Relaxed structures from a DFT study of interstitial Mo in InAlP2 (P-4m2)

They can include metastable forms and reference structures, such as a clean host or a free molecule. Learned potentials proposed many of the starting structures, and made any amorphous part.

A periodic cell (Al12In12MoP24, charge -2, atomic moments summing to 0.9 μB), relaxed in r2SCAN with forces of up to 0.14 eV/Å left:
49
Lattice="-4.0164 -8.0328 -5.6938 4.0164 -8.0328 5.6938 -8.0328 4.0164 5.6938" pbc="T T T"
Al -5.984 -6.084 -2.884
Al -1.994 -10.105 -2.722
Al -1.999 -5.933 -2.707
P -5.942 -4.03 -1.632
P -1.993 -12.111 -1.519
P -6.035 -8.04 -1.545
P -2.004 -8.029 -1.54
P -1.988 -3.94 -1.505
In -7.919 -4.03 -0.144
In -8.034 -7.976 0.032
In -4.01 -8.013 -0.015
In -0.009 -8.026 0.002
In -4 -4.008 0.032
P 0.009 -10.071 1.523
P -4.016 -10.037 1.528
P -0.008 -5.994 1.54
P 0.065 -14.135 1.607
P -8.069 -5.974 1.598
P -4.036 -6.026 1.569
Mo -10.055 -3.99 1.56
P -8.08 -2.054 1.605
P -4.03 -2.001 1.575
P 0.057 -1.943 1.611
Al -6.024 -10.043 2.82
Al -1.997 -10.031 2.799
Al -2.013 -6.018 2.836
Al -1.985 -1.979 2.835
Al -6.053 -6.015 2.857
Al -6.056 -2.027 2.854
P -6.014 -12.063 4.065
P -6.025 -8.049 4.122
P -2.026 -8.039 4.106
P 1.906 -8.038 4.055
P -2.017 -4.008 4.12
P -6.009 0.004 4.13
P -6.021 -4.02 4.153
In -8.004 -8.125 5.732
In -4.03 -8.11 5.7
In -0.044 -8.045 5.696
In -4.01 -4.025 5.696
In -0.011 -4.028 5.688
In -7.982 0.083 5.731
P -4.012 -6.061 7.212
P 0.008 -6.036 7.235
P -4.022 -1.999 7.225
Al -6.027 -6.039 8.492
Al -2.006 -6.04 8.515
Al -6.037 -1.995 8.505
In -4.13 -4.022 11.212

A periodic cell (Al12In12MoP24, charge +3, atomic moments summing to 2.2 μB), relaxed in r2SCAN:
49
Lattice="-4.0164 -8.0328 -5.6938 4.0164 -8.0328 5.6938 -8.0328 4.0164 5.6938" pbc="T T T"
Mo -4.019 -8.06 -2.863
Al -6.121 -5.953 -2.876
P -2.038 -12.098 -1.569
P -6.052 -8.054 -1.585
P -1.985 -8.044 -1.564
P -2.013 -4.017 -1.576
P -6.029 -4.025 -1.55
In -8.018 -4.017 0.007
In -4.015 -4.039 -0.031
In 0.083 -8.044 0.116
In -4.01 -8.043 0.192
P 0.001 -14.061 1.531
P -4.018 -10.113 1.55
P -0.02 -5.976 1.549
P -7.993 -2.004 1.521
P -4.042 -2.039 1.502
P -0.004 -2.044 1.532
P -0.02 -10.111 1.552
P -7.998 -6.016 1.551
P -4.027 -5.984 1.57
Al -6.02 -10.061 2.833
Al -9.959 -6.12 2.833
Al -2.112 -2.124 2.82
Al -6.01 -2.037 2.834
Al -9.942 -1.95 2.81
Al -2.021 -10.065 2.854
Al -6.022 -6.036 2.872
Al -2.022 -6.037 2.852
P -5.958 -12.072 4.102
P -5.981 -8.063 4.112
P -2.006 -8.051 4.1
P 1.94 -8.063 4.078
P -6.058 -4.027 4.144
P -2.047 -4.049 4.146
P -5.933 -0.007 4.095
In -7.982 -0.087 5.542
In -8.014 -7.964 5.552
In -0.029 -8.062 5.669
In -3.985 -8.031 5.673
In -4.045 -4.049 5.698
In -0.03 -4.04 5.661
In -4.07 -0.026 5.806
P -4.009 -6.049 7.234
P -0.019 -6.044 7.185
P -4.01 -2.055 7.255
Al -6.009 -6.055 8.493
Al -1.996 -6.036 8.497
Al -6.027 -2.031 8.508
In -4.021 -3.997 11.143

A periodic cell (Al24In24MoP48, charge +4, atomic moments summing to 1.5 μB), relaxed in r2SCAN:
97
Lattice="0 8.0328 11.3876 8.0328 -12.0491 0 8.0328 12.0491 0" pbc="T T T"
In 8.043 -0.003 0.007
In 8.041 4.012 0.011
P 4.065 -2.013 1.525
P 8.039 -2.015 1.549
P 12.017 -2.01 1.528
P 4.068 2.013 1.518
P 12.015 2.012 1.526
P 4.026 6.022 1.542
P 12.057 6.022 1.543
P 8.032 -10.046 1.56
P 8.043 -6.043 1.562
P 8.04 2.007 1.552
P 8.041 6.04 1.57
P 8.027 10.052 1.562
Al 6.019 -6.014 2.834
Al 10.064 -6.011 2.835
Al 2.141 2.135 2.833
Al 13.939 2.13 2.845
Al 6.017 6.01 2.84
Al 10.063 6.009 2.839
Al 5.909 9.919 2.846
Al 10.171 9.921 2.84
Mo 8.056 12.053 2.839
Al 6.049 -2.026 2.853
Al 10.027 -2.027 2.852
Al 6.049 2.027 2.852
Al 10.028 2.026 2.853
P 6.043 -4.023 4.135
P 10.04 -4.022 4.137
P 2.016 0.005 4.117
P 6.026 0.001 4.12
P 10.053 -0.001 4.119
P 14.075 0.004 4.12
P 6.049 4.019 4.14
P 10.033 4.019 4.139
P 2.027 4.052 4.161
P 14.059 4.055 4.163
P 6.03 7.995 4.164
P 10.05 7.997 4.159
In 8.042 -8.006 5.686
In 8.04 -4.021 5.684
In 8.04 0.005 5.694
In 4.059 4.043 5.687
In 8.041 4.022 5.702
In 12.027 4.044 5.681
In 4.001 8.005 5.686
In 8.04 8.002 5.697
In 12.081 8.005 5.682
In 4.183 0.004 5.823
In 11.892 0.002 5.822
In 8.02 12.051 5.93
P 8.042 -6.017 7.239
P 8.041 -2.013 7.224
P 8.043 2.007 7.235
P 12.072 2.053 7.247
P 4.039 6.023 7.245
P 12.042 6.021 7.242
P 4.048 10.002 7.24
P 12.033 10.002 7.236
P 4.015 2.049 7.251
P 8.042 6.019 7.25
P 8.041 9.977 7.282
P 8.045 14.127 7.283
Al 6.033 -2.003 8.499
Al 10.046 -2.003 8.502
Al 6.046 2.022 8.535
Al 10.042 2.023 8.528
Al 2.024 6.016 8.499
Al 6.04 6.024 8.542
Al 10.041 6.025 8.543
Al 14.056 6.014 8.496
Al 6.027 10.033 8.576
Al 10.053 10.035 8.575
Al 6.021 14.057 8.563
Al 10.062 14.055 8.566
P 5.994 -0.014 9.811
P 10.089 -0.01 9.806
P 2.062 4.037 9.83
P 6.048 4.015 9.832
P 10.042 4.013 9.829
P 14.026 4.038 9.83
P 2.085 8.033 9.79
P 6.047 8.024 9.841
P 10.041 8.027 9.841
P 13.996 8.032 9.785
P 6.047 12.052 9.836
P 10.038 12.051 9.84
In 8.038 -4.011 11.136
In 8.044 0.162 11.234
In 8.046 15.905 11.249
In 4.061 3.996 11.382
In 8.046 4.019 11.385
In 12.027 4 11.384
In 4.057 8.03 11.383
In 12.03 8.033 11.386
In 4.045 12.07 11.375
In 12.039 12.067 11.381

A periodic cell (Al24In24MoP48, charge +2, atomic moments summing to 1.6 μB), relaxed in r2SCAN:
97
Lattice="0 8.0328 11.3876 8.0328 -12.0491 0 8.0328 12.0491 0" pbc="T T T"
In 8.065 -8.077 0.005
In 8.048 -4.043 -0.001
In 12.053 -4.038 0
In 8.108 -0.01 0.032
In 11.982 -0.008 0.033
In 3.998 3.977 0.003
In 8.045 4.012 0.004
In 12.055 4.011 0.004
P 8.041 -6.063 1.545
P 4.001 -1.974 1.549
P 8.04 -2.032 1.548
Mo 2.008 -0.013 1.474
P 4.027 5.991 1.544
P 8.036 6.032 1.546
P 12.065 6.027 1.549
P 8.081 10.104 1.545
P 8.125 -10.147 1.558
P 12.063 -2.028 1.553
P 3.938 1.911 1.561
P 8.022 2.003 1.556
P 12.076 2.005 1.557
Al 6.038 -6.042 2.845
Al 10.05 -5.99 2.829
Al 10.047 1.994 2.844
Al 6.029 6.01 2.843
Al 10.049 5.991 2.826
Al 6.041 -2.003 2.857
Al 10.049 -2.015 2.852
Al 6.012 1.966 2.859
Al 14.087 1.962 2.858
Al 10.069 9.93 2.948
Al 6.032 10.052 2.854
Al 2.015 2.159 3.017
P 6.036 -4.025 4.126
P 10.051 -4.011 4.146
P 2.012 0.027 4.126
P 10.052 -0.01 4.14
P 6.015 3.992 4.128
P 10.051 3.994 4.123
P 14.089 3.99 4.127
P 6.036 8.029 4.125
P 6.057 -0.018 4.157
P 14.041 -0.02 4.16
P 2.019 4.124 4.228
P 10.051 7.959 4.183
In 8.038 -4.019 5.687
In 4.053 0.005 5.678
In 8.069 -0.015 5.717
In 12.03 -0.018 5.722
In 4.06 4.026 5.745
In 8.042 3.982 5.663
In 12.06 3.979 5.662
In 16.045 4.026 5.744
In 4.03 8.029 5.686
In 8.016 8.02 5.703
In 12.088 8.017 5.703
In 8.009 12.059 5.685
P 4.027 1.992 7.248
P 8.038 2 7.245
P 12.063 2 7.249
P 8.049 5.99 7.213
P 12.051 5.986 7.212
P 8.051 10.049 7.216
P 12.037 10.048 7.213
P 8.049 -6.003 7.272
P 8.052 -2.031 7.262
P 4.022 6.045 7.274
P 4.009 10.013 7.266
P 8.036 14.043 7.253
Al 6.011 -1.964 8.491
Al 10.048 2.01 8.531
Al 6.057 5.968 8.505
Al 10.049 5.998 8.523
Al 14.042 5.972 8.501
Al 10.043 10.047 8.531
Al 6.043 10.086 8.501
Al 10.049 14.034 8.537
Al 10.044 -2.023 8.586
Al 6.038 1.988 8.55
Al 2.019 6.022 8.589
Al 6.027 14.043 8.558
P 6.206 8.029 9.724
P 13.88 8.032 9.719
P 10.048 -0.003 9.829
P 2.025 3.999 9.832
P 6.035 4 9.845
P 10.05 4.006 9.833
P 10.046 8.022 9.801
P 10.05 12.039 9.839
P 6.041 -0.018 9.856
P 14.072 4.01 9.851
P 6.024 12.036 9.86
P 2.019 8.027 9.984
In 4.298 7.984 11.225
In 15.8 8.002 11.198
In 4.018 4.007 11.379
In 8.066 16.069 11.382

A periodic cell (Al24In24MoP48), relaxed in r2SCAN:
97
Lattice="0 8.0328 11.3876 8.0328 -12.0491 0 8.0328 12.0491 0" pbc="T T T"
In 8.057 -8.084 0.028
In 4.002 -3.978 0.024
In 8.034 -4.03 0.009
In 12.061 -4.029 0.007
In 8.088 -0.005 0.031
In 12.01 -0.004 0.031
In 4.007 3.969 0.024
In 8.036 4.02 0.006
In 12.059 4.02 0.004
In 8.06 8.074 0.027
Mo 2.015 0 1.475
P 4.02 6.004 1.549
P 8.04 6.033 1.549
P 12.054 6.033 1.548
P 8.067 -10.089 1.592
P 8.042 -6.046 1.551
P 3.991 -1.974 1.588
P 8.036 -2.02 1.562
P 12.054 -2.019 1.561
P 3.99 1.965 1.591
P 8.036 2.009 1.56
P 12.056 2.011 1.56
P 8.064 10.082 1.589
Al 6.03 -6.031 2.844
Al 6.028 6.019 2.844
Al 10.046 6.001 2.845
Al 10.047 -6.014 2.851
Al 6.012 -1.993 2.851
Al 10.045 -2.012 2.861
Al 6.014 1.984 2.851
Al 10.045 1.998 2.854
Al 14.077 1.984 2.851
Al 2.011 2.091 2.922
Al 10.042 9.956 2.921
Al 6.041 10.056 2.852
P 6.036 -4.018 4.133
P 2.011 -0.004 4.115
P 6.029 4.007 4.133
P 10.049 3.999 4.142
P 14.069 4.007 4.133
P 6.024 8.032 4.134
P 10.048 -4.015 4.152
P 6.056 -0.005 4.154
P 10.049 -0.004 4.153
P 14.039 -0.005 4.153
P 2.018 4.062 4.194
P 10.048 7.975 4.183
In 8.035 -4.018 5.697
In 4.023 0.012 5.656
In 8.049 -0.004 5.714
In 12.048 -0.005 5.715
In 4.044 4.015 5.718
In 8.037 3.998 5.683
In 12.06 3.998 5.682
In 4.026 8.03 5.7
In 8.019 8.027 5.702
In 12.075 8.028 5.703
In 8.034 12.062 5.661
In 8.023 16.064 5.717
P 8.046 6.005 7.234
P 12.047 6.005 7.234
P 8.048 10.053 7.227
P 12.042 10.056 7.225
P 8.041 -6.02 7.26
P 8.047 -2.018 7.258
P 4.023 1.993 7.252
P 8.041 2.008 7.257
P 12.049 2.008 7.256
P 4.02 6.027 7.263
P 4.011 10.032 7.261
P 8.035 14.045 7.253
Al 6.014 -1.974 8.51
Al 6.043 5.984 8.521
Al 10.046 6.005 8.544
Al 14.05 5.983 8.52
Al 6.042 10.075 8.512
Al 10.045 10.053 8.538
Al 10.044 14.055 8.546
Al 10.045 -2.029 8.58
Al 6.028 2.002 8.553
Al 10.044 2.002 8.558
Al 2.013 6.032 8.575
Al 6.028 14.053 8.552
P 10.046 -0.01 9.845
P 2.014 4.013 9.839
P 6.152 8.031 9.764
P 10.049 8.031 9.818
P 13.946 8.03 9.762
P 6.022 12.046 9.85
P 10.047 12.05 9.846
P 6.043 -0.006 9.851
P 6.02 4.009 9.854
P 10.047 4.008 9.851
P 14.078 4.01 9.854
P 2.016 8.024 9.891
In 4.216 8.028 11.26
In 15.883 8.029 11.257

A periodic cell (Al24In24MoP48, charge +1, atomic moments summing to 0.8 μB), relaxed in r2SCAN with forces of up to 0.11 eV/Å left:
97
Lattice="0 8.0328 11.3876 8.0328 -12.0491 0 8.0328 12.0491 0" pbc="T T T"
In 8.061 -8.067 0.015
In 4.014 -4.017 0.007
In 8.044 -4.036 0.002
In 12.063 -4.031 0.005
In 8.096 -0.009 0.029
In 11.989 -0.008 0.032
In 4.011 3.997 0.01
In 8.041 4.019 0.006
In 12.059 4.014 0.005
In 8.071 8.058 0.02
Mo 2.013 -0.005 1.469
P 8.082 10.12 1.549
P 8.074 -10.123 1.555
P 8.045 -6.049 1.551
P 4.009 -1.989 1.564
P 8.047 -2.027 1.555
P 12.064 -2.021 1.557
P 4.002 1.97 1.567
P 8.042 2.005 1.557
P 12.064 2.004 1.559
P 4.024 6.007 1.554
P 8.042 6.032 1.551
P 12.06 6.023 1.554
Al 6.037 -6.034 2.846
Al 10.049 -6.011 2.848
Al 6.032 6.019 2.845
Al 10.049 5.99 2.841
Al 6.047 10.066 2.848
Al 6.036 -1.998 2.853
Al 10.054 -2.017 2.86
Al 6.031 1.979 2.856
Al 10.051 1.99 2.856
Al 14.077 1.974 2.856
Al 2.024 2.091 2.932
Al 10.075 9.949 2.935
P 6.04 -4.02 4.132
P 2.007 -0.006 4.141
P 6.023 4.005 4.133
P 10.05 3.991 4.136
P 14.084 4.002 4.132
P 6.035 8.039 4.124
P 10.052 -4.017 4.151
P 6.068 -0.011 4.155
P 10.055 -0.013 4.154
P 14.041 -0.009 4.164
P 2.015 4.062 4.191
P 10.047 7.969 4.176
In 8.041 -4.02 5.696
In 4.051 0.012 5.668
In 8.066 -0.013 5.726
In 12.039 -0.014 5.729
In 4.042 4.02 5.725
In 8.04 3.987 5.675
In 12.063 3.982 5.671
In 4.033 8.033 5.691
In 8.018 8.023 5.702
In 12.081 8.022 5.7
In 8.013 12.065 5.688
In 8.026 16.072 5.73
P 4.025 1.995 7.249
P 8.051 5.997 7.224
P 12.046 5.992 7.218
P 8.051 10.049 7.224
P 12.037 10.055 7.214
P 8.054 -6.012 7.274
P 8.055 -2.031 7.271
P 8.044 2.003 7.255
P 12.056 2.004 7.258
P 4.016 6.039 7.269
P 4.005 10.016 7.276
P 8.041 14.051 7.258
Al 6.009 -1.965 8.495
Al 6.05 5.975 8.507
Al 10.049 5.999 8.536
Al 14.045 5.968 8.502
Al 6.043 10.077 8.509
Al 10.045 10.051 8.537
Al 10.05 14.044 8.546
Al 10.043 -2.036 8.609
Al 6.034 1.997 8.551
Al 10.048 2.005 8.552
Al 2.019 6.037 8.604
Al 6.03 14.052 8.556
P 6.175 8.025 9.744
P 13.892 8.027 9.719
P 10.05 -0.007 9.845
P 2.022 4.005 9.839
P 6.028 4.007 9.847
P 10.055 4.007 9.848
P 10.044 8.026 9.809
P 6.029 12.042 9.85
P 10.051 12.043 9.848
P 6.041 -0.01 9.851
P 14.084 4.012 9.857
P 2.005 8.022 10
In 15.793 8.037 11.233
In 4.285 8.023 11.288

A periodic cell (Al24In24MoP48, charge +3, atomic moments summing to 2.4 μB), relaxed in r2SCAN with forces of up to 0.11 eV/Å left:
97
Lattice="0 8.0328 11.3876 8.0328 -12.0491 0 8.0328 12.0491 0" pbc="T T T"
In 3.946 -4.021 0.036
In 0.018 0.007 0.003
In 4.019 0.007 0.003
In 8.119 8.028 0.033
P 8.039 -10.024 1.549
Mo 10.031 -4.015 1.464
P 8.041 1.976 1.548
P 12.062 1.98 1.548
P 8.031 6.005 1.545
P 8.03 10.046 1.55
P 8.122 -5.946 1.551
P 8.127 -2.099 1.556
P 11.98 -2.089 1.56
P 4.04 -2.003 1.55
P 4.03 2.023 1.55
P 12.069 6.007 1.551
P 3.95 6.093 1.554
Al 2.017 1.952 2.824
Al 6.036 1.999 2.843
Al 10.05 2.046 2.828
Al 14.064 2 2.844
Al 10.047 6.018 2.849
Al 10.05 10.024 2.845
Al 6.033 -6.004 2.857
Al 6.037 -2.043 2.86
Al 6.037 6.043 2.858
Al 6.034 10.012 2.862
Al 10.055 -6.227 2.997
Al 10.057 -1.806 3.004
P 10.05 -4.017 4.072
P 2.019 -0.033 4.126
P 6.056 -0.019 4.123
P 14.051 -0.016 4.128
P 6.029 4.02 4.12
P 10.053 4.024 4.141
P 14.075 4.021 4.12
P 6.064 8.026 4.15
P 10.051 8.021 4.138
P 6.005 -4.026 4.154
P 10.055 0.122 4.248
P 2.017 3.886 4.227
In 8.001 -4.004 5.677
In 4.03 -0.037 5.66
In 8.002 0.018 5.746
In 4.073 3.991 5.721
In 8.039 4.024 5.676
In 12.064 4.02 5.677
In 16.03 3.993 5.724
In 4.068 8.045 5.672
In 8.074 8.024 5.72
In 12.025 8.02 5.722
In 8.045 12.015 5.665
In 12.106 0.017 5.751
P 8.057 -6.01 7.207
P 8.042 -2.021 7.24
P 4.021 1.963 7.219
P 4.003 6.039 7.203
P 4.026 10.026 7.242
P 8.036 10.038 7.248
P 12.07 10.037 7.248
P 8.047 14.014 7.223
P 8.046 2.042 7.266
P 12.061 2.04 7.271
P 8.052 6.003 7.26
P 12.048 5.998 7.262
Al 10.049 -2.034 8.53
Al 6.012 1.951 8.5
Al 2.013 6.036 8.53
Al 6.009 6.079 8.484
Al 14.082 6.079 8.495
Al 10.051 10.054 8.524
Al 6.057 13.996 8.509
Al 10.05 14.034 8.527
Al 6.034 -2.019 8.554
Al 10.052 1.995 8.568
Al 10.049 6.028 8.57
Al 6.036 10.024 8.552
P 5.835 4.018 9.709
P 6.224 16.066 9.716
P 10.059 -0.016 9.818
P 2.018 4.012 9.797
P 2.02 8.026 9.835
P 10.054 8.038 9.822
P 10.052 12.042 9.834
P 6.045 -0.003 9.854
P 6.038 8.018 9.858
P 14.065 8.024 9.858
P 6.027 12.036 9.855
P 10.054 4.013 9.975
In 7.758 4.012 11.169
In 12.342 4.01 11.199
In 8.076 -0.002 11.373
In 8.069 8.02 11.374
In 12.036 8.022 11.375
In 4.005 12.045 11.377
In 8.05 12.027 11.385
In 12.054 12.031 11.386

A periodic cell (Al12In12MoP24, charge +2, atomic moments summing to 1.5 μB), relaxed in r2SCAN with forces of up to 0.13 eV/Å left:
49
Lattice="-4.0164 -8.0328 -5.6938 4.0164 -8.0328 5.6938 -8.0328 4.0164 5.6938" pbc="T T T"
Al -5.979 -6.137 -2.899
P -1.942 -12.07 -1.667
P -6.047 -8.083 -1.587
P -1.969 -8.054 -1.633
P -6.092 -4.03 -1.628
P -2.045 -4.024 -1.599
In -3.99 -8.003 -0.164
In -0.031 -12.036 -0.003
In -0.055 -4.053 -0.007
In -3.948 -4.02 0.037
In -8.008 -4.024 0.118
P 0.006 -14.069 1.5
P -0.006 -10.024 1.509
P -8.029 -6.076 1.529
P -4.05 -6.071 1.492
P -0.017 -6.061 1.508
P -4.051 -1.975 1.496
P -0.006 -2.028 1.505
P -4.072 -9.831 1.62
P -8.043 -1.983 1.554
Mo -3.951 -12.055 2.485
Al -1.961 -9.953 2.796
Al -10.047 -6.037 2.779
Al -6.03 -6.045 2.831
Al -2.017 -6.047 2.772
Al -10.057 -2.015 2.818
Al -6.035 -2.019 2.835
Al -2.021 -2.02 2.774
Al -6.11 -9.925 2.854
P -2.034 -4.034 4.05
P -5.948 -12.064 4.057
P -2.021 -8.012 4.114
P 2.072 -8.039 4.051
P -5.992 -4.034 4.093
P -6.046 -7.998 4.184
P -6.072 -0.064 4.181
In 0.048 -8.076 5.524
In 0.053 -4.034 5.45
In -8.004 -4.021 5.627
In -4.008 -8.049 5.67
In -3.993 -4.042 5.658
In -4.025 -0.022 5.658
P -4.03 -6.048 7.206
P -4.014 -2.027 7.188
P -0.066 -6.253 7.317
Al -6.021 -2.029 8.444
Al -2.098 -6.17 8.548
Al -6.03 -6.042 8.486
In -4.019 -4.04 11.366

A periodic cell (Al24In24MoP48, charge +3, atomic moments summing to 2.2 μB), relaxed in r2SCAN:
97
Lattice="0 8.0328 11.3876 8.0328 -12.0491 0 8.0328 12.0491 0" pbc="T T T"
In 8.191 -4.016 0.05
In 7.937 8.034 0.032
In 4.044 -4.014 0.182
P 8.036 -10.039 1.543
P 8.031 -6.045 1.524
P 8.041 -1.988 1.528
P 12.064 -2.008 1.535
P 4.029 2.017 1.538
P 8.057 2.008 1.544
P 12.063 2.003 1.548
P 4.029 6.02 1.528
P 8.062 6.008 1.524
P 8.057 10.062 1.522
P 4.029 -1.95 1.575
P 12.062 5.973 1.576
Al 10.054 -6.019 2.804
Al 6.054 -2.014 2.844
Al 10.06 -1.997 2.826
Al 2.014 2.003 2.806
Al 6.043 2.003 2.804
Al 10.06 2.01 2.841
Al 14.065 2.011 2.841
Al 6.039 6.033 2.799
Al 10.036 10.037 2.844
Al 6.041 10.054 2.815
Al 6.045 -6.029 2.859
Al 10.043 6.019 2.858
P 6.033 -4.014 4.129
P 10.021 -4.025 4.108
P 1.985 0.013 4.12
P 6.086 0.012 4.115
P 10.063 -0.003 4.126
P 14.069 -0.005 4.122
P 1.977 4.019 4.102
P 6.086 4.021 4.099
P 10.059 4.013 4.136
P 14.072 4.014 4.138
P 6.08 8.029 4.099
P 10.063 8.035 4.128
In 4.039 -0.128 5.548
In 4.033 4.024 5.507
In 4.04 8.159 5.541
In 8.03 -8.031 5.688
In 8.031 -4.004 5.679
In 8.075 -0.013 5.683
In 12.068 -0.005 5.672
In 8.066 4.016 5.682
In 12.065 4.018 5.683
In 8.065 8.049 5.676
In 12.064 8.037 5.681
In 8.021 12.039 5.683
P 8.013 -6.02 7.221
P 8.046 -2.01 7.228
P 8.074 2.008 7.22
P 12.062 1.998 7.218
P 8.077 6.027 7.214
P 12.062 6.032 7.224
P 4.032 10.019 7.236
P 8.046 10.04 7.228
P 12.064 10.062 7.243
P 8.011 14.057 7.221
P 4.011 1.946 7.256
P 4.016 6.091 7.258
Al 6.048 -2.017 8.525
Al 10.044 -2 8.519
Al 6.126 1.899 8.521
Al 10.074 1.993 8.528
Mo 4.053 4.015 8.485
Al 10.073 6.043 8.53
Al 14.047 6.042 8.533
Al 1.928 6.147 8.52
Al 6.131 6.138 8.518
Al 6.047 10.049 8.521
Al 10.043 10.031 8.523
Al 9.959 13.936 8.521
Al 6.012 14.043 8.531
P 6.044 -0.032 9.849
P 10.066 -0.004 9.817
P 2.028 4.02 9.819
P 6.043 4.022 9.84
P 10.083 4.017 9.794
P 14.056 4.017 9.798
P 10.069 8.036 9.822
P 14.057 8.037 9.824
P 6.051 8.065 9.849
P 6.029 12.044 9.819
P 2.013 8.073 9.852
P 10.047 12.01 9.854
In 8.019 -3.992 11.374
In 8.071 -0.02 11.372
In 12.07 4.02 11.382
In 12.063 8.038 11.385
In 4.032 8.055 11.374
In 8.077 8.056 11.375
In 4.03 12.047 11.37
In 8.022 12.029 11.377
In 12.063 12.028 11.384

A periodic cell (Al12In12MoP24, charge +4, net moment 2 μB), relaxed in HSE06:
49
Lattice="-4.0164 -8.0328 -5.6938 4.0164 -8.0328 5.6938 -8.0328 4.0164 5.6938" pbc="T T T"
Mo -4.017 -8.05 -2.867
Al -6.155 -5.919 -2.869
P -2.047 -12.114 -1.556
P -6.018 -8.054 -1.61
P -2.014 -8.053 -1.598
P -2.025 -3.988 -1.554
P -6.031 -4.003 -1.544
In -8.025 -4.003 0.002
In -4.031 -4.039 -0.021
In -4.024 -8.05 0.212
P -7.976 -6.011 1.525
P -7.984 -2.001 1.517
P -4.052 -2.033 1.498
P 0.011 -14.085 1.567
P -4.023 -10.117 1.555
P -0.022 -10.113 1.559
P -4.023 -5.986 1.565
P -0.016 -5.978 1.556
P 0.002 -2.019 1.562
Al -6.026 -10.057 2.836
Al -9.922 -6.156 2.83
Al -2.133 -2.156 2.816
Al -6.011 -2.037 2.836
Al -9.913 -1.905 2.815
Al -2.028 -10.048 2.856
Al -6.012 -6.055 2.871
Al -2.025 -6.053 2.856
P -5.959 -12.066 4.106
P -5.976 -8.072 4.131
P -2.003 -8.05 4.119
P 1.935 -8.052 4.086
P -2.038 -4.068 4.147
P -6.062 -4.037 4.128
P -5.939 0.005 4.087
In -8.017 -7.927 5.541
In -7.985 -0.141 5.526
In -0.027 -8.056 5.673
In -3.979 -8.026 5.678
In -4.044 -4.061 5.679
In -0.036 -4.034 5.666
In -7.897 -4.032 5.821
In -4.124 -0.036 5.812
P -4.013 -6.043 7.22
P -0.032 -6.043 7.182
P -3.997 -2.073 7.228
Al -5.999 -6.038 8.492
Al -2.01 -6.019 8.491
Al -6.006 -2.035 8.5
In -4.022 -4.029 11.128

A periodic cell (Al12In12MoP24, charge +3, net moment 3 μB), relaxed in HSE06 with forces of up to 0.11 eV/Å left:
49
Lattice="-4.0164 -8.0328 -5.6938 4.0164 -8.0328 5.6938 -8.0328 4.0164 5.6938" pbc="T T T"
Al -6.015 -6.031 -2.83
P -1.796 -4.021 -1.736
P -2.004 -12.032 -1.617
P -6.032 -8.061 -1.612
P -2.036 -8.026 -1.551
P -5.998 -4.003 -1.437
In -8.312 -4.03 -0.283
In -3.704 -4.031 -0.23
In -0.066 -12.057 -0.001
In -3.99 -12.038 -0.043
In -7.956 -7.989 -0.009
In -4.066 -8.04 -0.032
In -0.05 -8.04 -0.02
Mo -6.043 -4.012 1.404
P 0 -14.045 1.55
P -4.013 -10.036 1.525
P -0.022 -10.047 1.521
P -0.03 -6.028 1.502
P -7.944 -5.92 1.539
P -4.117 -5.948 1.508
P -7.922 -2.116 1.513
P -4.11 -2.082 1.499
P -0.008 -1.983 1.534
Al -6.065 -10.038 2.731
Al -2.014 -10.014 2.845
Al -10.045 -5.984 2.836
Al -2.034 -5.98 2.802
Al 1.971 -6.016 2.81
Al -10.01 -2.086 2.783
Al -2.027 -2.047 2.809
Al -6.022 -6.222 2.986
Al -6.003 -1.815 2.985
P -6.259 -12.048 3.993
P -6.05 -4.025 4.046
P -2.03 -7.996 4.077
P 1.951 -8.027 4.106
P -1.989 -4.013 4.108
P -6.041 -8.175 4.213
P -5.991 0.149 4.195
In -0.054 -8.021 5.645
In -3.984 -4 5.616
In -3.966 -8.072 5.66
In 3.892 -8.013 5.706
In -7.994 0.022 5.726
P -4.036 -6.028 7.137
P 0.031 -6.021 7.208
P -4.07 -1.993 7.164
Al -2.022 -6.015 8.411
Al -6.023 -5.971 8.452

A periodic cell (Al12In12MoP24, charge +2, net moment 2 μB), relaxed in HSE06:
49
Lattice="-4.0164 -8.0328 -5.6938 4.0164 -8.0328 5.6938 -8.0328 4.0164 5.6938" pbc="T T T"
Al -5.985 -6.122 -2.902
Al -1.975 -10.216 -2.78
Al -1.984 -5.857 -2.733
P -5.845 -4.045 -1.701
P -2.029 -8.042 -1.63
P -2.012 -12.156 -1.491
P -6.043 -8.055 -1.541
P -1.97 -3.903 -1.49
In -7.74 -4.072 -0.159
In -4.046 -8.062 -0.015
In -3.978 -4.021 0.035
Mo -10.04 -4.046 1.444
P 0.101 -14.187 1.531
P -4.035 -10.066 1.54
P -0.013 -10.061 1.466
P -4.017 -6.053 1.519
P -8.057 -6.009 1.535
P -0.028 -6.044 1.492
P -8.106 -2.091 1.53
P -4.03 -2.01 1.546
P 0.058 -1.942 1.553
Al -2.002 -10.016 2.78
Al -6.015 -6.016 2.825
Al -2.02 -6.04 2.827
Al -6.045 -2.066 2.826
Al -2.009 -1.994 2.834
Al -6.022 -10.05 2.883
P 1.799 -8.039 4.023
P -2.058 -8.051 4.127
P -6.028 -8.026 4.115
P -5.991 -4.038 4.13
P -1.997 -4.021 4.097
P -6.02 -0.047 4.115
P -6.009 -12.056 4.29
In 3.741 -8.079 5.485
In -8.007 -4.03 5.621
In -7.985 -8.103 5.689
In -4.056 -8.051 5.689
In -0.111 -8.032 5.722
In -3.98 -4.035 5.677
In -0.041 -4.04 5.699
In -7.959 0.019 5.712
In -4.042 -0.035 5.689
P -3.983 -6.039 7.242
P -3.999 -2.036 7.244
P -0.004 -6.027 7.262
Al -6.038 -6.03 8.447
Al -6.048 -2.008 8.461
Al -1.995 -6.039 8.595
